Calculated properties

compound & system & theory & remark & result \\
\hline
amorphous MoO$_3$ with an OH density of 4.1 nm⁻², as a model of native Mo oxide & reaction O-H* + Mo(C6H6)2 → O-Mo(C6H6)(C6H6·H)*, simulation cell cross-section 1.46 nm² & r²SCAN+rVV10 & a structure isn't fully relaxed; an unconfirmed saddle; one patch of a glass that a learned potential made & Bader charge of the reacting H atom at the transition state 0.16 e; Bader charge of the reacting Mo atom at the transition state 1.18 e; Bader charge of the reacting C atom at the transition state -0.09 e \\
amorphous Si$_3$N$_4$ with surface densities of 4.3 NH$_2$ and 4.3 NH per nm² & reaction N-H* + HfCl4 → N-HfCl3* + HCl at a full inhibitor layer of pinacolborane (bound by HBpin + H* → BC6H12O2* + H2; 1.7 per nm²), less one molecule per cell,, simulation cell cross-section 1.16 nm² & r²SCAN+rVV10 & one patch of a glass that a learned potential made; the slab has a lower form & Bader charge of the reacting H atom at the transition state 0.42 e; Bader charge of the reacting Hf atom at the transition state 2.52 e; Bader charge of the reacting Cl atom at the transition state -0.57 e \\
amorphous SiO$_2$ film surface with an areal OH density of 4.1/nm² & reaction [C6H5O3P]H* + MoO2Cl2 → [C6H5O3P]MoO2Cl* + HCl at a full inhibitor layer of phenylphosphonic acid (bound by PhPO3H2 + OH* → PC6H6O3* + H2O; 3.4 per nm²), simulation cell cross-section 1.45 nm² & r²SCAN+rVV10 & one patch of a glass that a learned potential made; the slab has a lower form & Bader charge of the reacting H atom at the transition state 0.69 e; Bader charge of the reacting Mo atom at the transition state 2.58 e; Bader charge of the reacting Cl atom at the transition state -0.56 e \\
native oxide of Co metal (wurtzite CoO(0001) model, 5.7 bridging OH groups per nm²) & reaction C4H12NOSi* + H* → C4H13NOSi at a full inhibitor layer of bis(dimethylamino)dimethylsilane (bound by SiMe2(NMe2)2 + H* → SiC4H12N* + C2H7N; 2.8 per nm²), simulation cell cross-section 1.40 nm² & r²SCAN+rVV10 & the saddle may be that of another motion & Bader charge of the reacting H atom at the transition state 0.57 e \\
clean TiC(100) surface & reaction Hf(NMe2)4 → C8H23HfN4* + H* (by C-H scission; Hf(NMe2)4 = tetrakis(dimethylamido)hafnium) at a full inhibitor layer of butanethiol (bound by BuSH → C4H9S* + H*; 2.5 per nm²), simulation cell cross-section 1.21 nm² & r²SCAN+rVV10 & an unconfirmed saddle & Bader charge of the reacting H atom at the transition state 0.14 e \\
pristine W(110) & reaction [C3H2N2]H* + Hf(NMe2)4 → [C3H2N2]Hf(NMe2)3* + HNMe2 (Hf(NMe2)4 = tetrakis(dimethylamido)hafnium) at a full inhibitor layer of imidazole (bound by imidazole → C3H3N2* + ½ H2; 6.1 per nm²), less one molecule per cell,, simulation cell cross-section 1.48 nm² & r²SCAN+rVV10 & - & Bader charge of the reacting H atom at the transition state 0.47 e; Bader charge of the reacting Hf atom at the transition state 2.43 e \\
amorphous HfO$_2$ film surface with an areal OH density of 6.7/nm² & reaction O-H* + ZrCp(NMe2)3 → O-Zr(C5H5)(NMe2)2* + HNMe2 (ZrCp(NMe2)3 = (cyclopentadienyl)tris(dimethylamido)zirconium) at a full inhibitor layer of (dimethylamino)trimethylsilane (bound by SiMe3(NMe2) + H* → SiC3H9* + C2H7N; 2.5 per nm²), less one molecule per cell,, simulation cell cross-section 1.19 nm² & r²SCAN+rVV10 & an unconfirmed saddle; one patch of a glass that a learned potential made & Bader charge of the reacting H atom at the transition state 0.61 e; Bader charge of the reacting Zr atom at the transition state 2.31 e; Bader charge of the reacting N atom at the transition state -1.23 e \\
hydroxylated rutile SnO2(110), with 4.7 terminal OH and 4.7 bridging OH per nm² & reaction O-H* + MoOCl4 → O-MoCl4(OH)*, 1.29 nm² cell & r²SCAN+rVV10 & other bonds change too; sensitive to the slab's thickness; the saddle may be that of another motion & Bader charge of the reacting H atom at the transition state 0.64 e; Bader charge of the reacting Mo atom at the transition state 2.57 e \\
amorphous InGaZnO4 with 6.9 OH per nm² & reaction O-H* + HfCp(NMe2)3 → O-Hf(NMe2)3* + CpH (HfCp(NMe2)3 = (cyclopentadienyl)tris(dimethylamido)hafnium), 1.16 nm² cell & r²SCAN+rVV10 & crowded by its periodic images; one patch of a glass that a learned potential made; the slab has a lower form & Bader charge of the reacting H atom at the transition state 0.41 e; Bader charge of the reacting Hf atom at the transition state 2.51 e \\
pristine Ru(0001) & reaction imidazole → N2C3H3* + H* (by N-H scission), simulation cell cross-section 1.01 nm² & r²SCAN+rVV10 & - & Bader charge of the reacting H atom at the transition state 0.13 e \\
O-covered TiN(111) (1 ML O in the sites the next N layer would occupy), 1/3 of the O carrying H & reaction O-H* + Hf(OiPr)4 → O-Hf(OiPr)3* + iPrOH (Hf(OiPr)4 = tetraisopropoxohafnium), simulation cell cross-section 1.62 nm² & r²SCAN+rVV10 & - & Bader charge of the reacting H atom at the transition state 0.65 e; Bader charge of the reacting Hf atom at the transition state 2.69 e \\
pristine Cu(111) & reaction [C8H17O3P]H* + RuO4 → [C8H17O3P]RuO3(OH)* at a full inhibitor layer of octylphosphonic acid (bound by OctPO3H2 → PC8H18O3* + ½ H2; 5.4 per nm²), less one molecule per cell,, simulation cell cross-section 1.48 nm² & r²SCAN+rVV10 & the reference layer relaxed to a lower form & Bader charge of the reacting H atom at the transition state 0.64 e; Bader charge of the reacting Ru atom at the transition state 1.89 e \\
amorphous WO3 with 4.1 OH per nm² (a model of tungsten's native oxide) & reaction O-H* + MoO2Cl2 → O-MoO2Cl* + HCl at a full inhibitor layer of butylphosphonic acid (bound by BuPO3H2 + OH* → PC4H10O3* + H2O; 1.4 per nm²), 1.46 nm² cell & r²SCAN+rVV10 & an unconfirmed saddle; one patch of a glass that a learned potential made & Bader charge of the reacting H atom at the transition state 0.44 e; Bader charge of the reacting Mo atom at the transition state 2.61 e; Bader charge of the reacting Cl atom at the transition state -0.47 e \\